First-principles data

crystal, case, functional, remark, result
amorphous InGaZnO4 of low density (4.75 g/cm³), "O atom (bonded to 2 In and 1 Ga; 3.66 Å from the defect) at an O vacancy (charge 0; the missing O was bonded to 3 In; nearest metals In at 1.7 Å, In at 1.9 Å, In at 2.0 Å, Zn at 3.1 Å and Zn at 3.4 Å)", HSE06 on r2SCAN geometries, such values missed their lab check; a learned potential made the glass, ¹⁷O quadrupolar coupling constant C_Q -4.29 MHz
ordinary-density a-SiO₂ constructed with a bond-switching algorithm, "one CO molecule, at one cell's lowest site, centred 2.78 Å from the nearest atom of the undisturbed glass, closest contact C to O 2.89 Å", r2SCAN+rVV10, not checked against measurements; the glass is a bond-switching model, incorporation energy relative to the isolated gas species (negative if bound) -0.33 eV; solution-energy zero-point correction ΔE_ZPE 0.04 eV